DFT results

## Pt at the Σ5 (210)[001] symmetric tilt grain boundary in fcc Rh, substituting for Rh 1.9 Å from the boundary plane, one solute atom per 0.81 nm²
r2SCAN results
remark: this method missed its lab check
solute binding energy relative to a substitutional site in bulk Rh, negative if bound: -0.13 eV

## Ni at the coincidence-site interface formed by Rh(111) and wurtzite-type AlN(000-1) with N termination, A = 0.75 nm² per solute, coincidence lattice of 4:3 surface meshes, azimuthal rotation 30°, AlN strained by -0.1% and -0.1%
r2SCAN results
remark: not checked against measurements; an idealized interface, with no sites tried inside the AlN
solute binding energy at the most stable site relative to a substitutional site in bulk Rh, negative if bound: -0.37 eV

## Ag at the metal/ceramic-type coincidence boundary joining Rh(111) to the Si-terminated (111) face of 3C-SiC, substituting for Rh 1.0 Å from the interface plane, one solute atom per 0.75 nm², matched at 4:3 surface cells, rotated by 30°, SiC strained by 0.7% and 0.7%
r2SCAN results
remark: not checked against measurements; an idealized interface, with no sites tried inside the SiC
solute binding energy relative to a substitutional site in bulk Rh, negative if bound: -0.37 eV

## Mo at the coincidence interface of Rh(111) with bcc Ta(110), one solute per 0.75 nm² of interface, lattice-matched at 6:5 surface cells with a 19.5° twist, mismatch strain of -0.4% and -2.4% taken up by Ta
r2SCAN results
remark: not checked against measurements; an idealized interface, with no sites tried inside the Ta
solute binding energy at the most stable site relative to a substitutional site in bulk Rh, negative if bound: 0.11 eV

## cobalt at the coincidence-lattice interface of rhodium (111) with the nitrogen-terminated (0001) face of WC-type TaN, A = 1.00 nm² per solute, coincidence lattice of 16:13 surface meshes, azimuthal rotation 13.9°, TaN strained by 1.5% and 1.5%
RPBE results
remark: not checked against measurements; an idealized interface, with no sites tried inside the TaN
solute binding energy at the most stable site relative to a substitutional site in bulk Rh, negative if bound: -0.30 eV